* frankdicksonite (BaF2), under uniaxial strain of +1.6% in the [111] direction: PBE energy difference ΔE with respect to the unstrained lattice 0.955 meV per atom, stress along the uniaxial loading direction (positive for tension) 0.960 GPa
* SrRuO3 (space group I4/mcm, tetragonal), -2.4% equibiaxial strain in (001): vdW-DF-cx magnetic moment per atom 0.3 μ_B/atom; vs expt.: unstrained SrRuO3 (orthorhombic perovskite, Pnma): saturation moment per atom = 0.28 μB